First-principles data

Crystal & Space group & Theory & Result \\
\hline
Cu2HfS2Se & C2/m & PBEsol & harmonic mean of the directional hole effective masses 0.407 mₑ; G$_{Hill}$ 23.35 GPa; polycrystalline Young's modulus (Hill) 61.23 GPa; Poisson's ratio (Hill) 0.311; polycrystalline longitudinal sound velocity 3.626 km/s \\
monoclinic LaPdCuSn$_2$ & No. 11 & LDA & calculated energy gap 0.0 eV \\
monoclinic HfNb$_{17}$C$_{15}$ & No. 8 & PBEsol & DOS near E$_F$ (about ±0.4 eV) 0.325 states/eV per atom \\
half-Heusler YbPtSb & - & SG4 & DOS near E$_F$ (about ±0.4 eV) 0.657 states/eV per atom \\